{"formula": "H/Si(110) (1 H on each first-layer Si)", "case": "reaction Si-H* + B2H6 → Si-B2H5* + H2, 1.25 nm² cell", "xc": "ωB97M-V//r2SCAN+rVV10", "remark": "r2SCAN+rVV10 missed its lab check on barriers; a lower path may exist", "E_a from the adsorbed state [eV]": 2.09, "TS energy relative to separated reactants [eV]": 1.86}
{"formula": "SiOCH, modeled as methylated amorphous SiO₂ with 2.8 Si-CH₃ and 1.4 OH per nm²", "case": "reaction OH* + imidazole → N2C3H3* + H2O, 1.45 nm² cell", "xc": "HSE06-D3(BJ)//r2SCAN+rVV10", "remark": "r2SCAN+rVV10 missed its lab check on barriers; one patch of a glass that a learned potential made; the slab may have a lower form", "E_a from the adsorbed state [eV]": 2.47, "TS energy relative to separated reactants [eV]": 1.34}